DFT results

crystal; theory; zero-point contribution to the reaction enthalpy [kJ/mol]
the gas-phase oxidative addition Ru(CH2CHCHCH2)(CO)2 + SiH2Cl2 → Ru(CH2CHCHCH2)(SiH2Cl)Cl(CO)2; ωB97X-D3(BJ); 5.0